At the WC level, CsCl-type caesium bromide (No. 221) shows a calculated direct band gap of 4.681 eV. In the lab, it shows a band gap of 7.3 eV (CsCl type, mostly low-temperature values).